| Compound | Space group | Case | Theory | Remark | Defect formation energy [eV] |
|---|---|---|---|---|---|
| B<sub>3</sub>N<sub>2</sub>As | I-4m2 | neutral nitrogen interstitial (N<sub>i</sub>), 30-atom supercell, referenced to the pure elements | LAK | doubtful: it includes the strain energy of another functional's geometry | 1.71 |